LAK on r2SCAN geometries run on amorphous ternary oxide containing indium and zinc in a mole ratio of 2 to 1, Zn atom (bonded to 4 O; 3.49 Å from the defect) at interstitial H (charge +1; as a hydroxyl; nearest metals Zn at 2.4 Å, In at 2.6 Å, In at 2.8 Å, In at 2.8 Å and In at 3.4 Å) (remark: such values missed their lab check; a learned potential made the glass; includes a lasting rearrangement of the glass) finished: ⁶⁷Zn NQCC (C_Q) = 25.4 MHz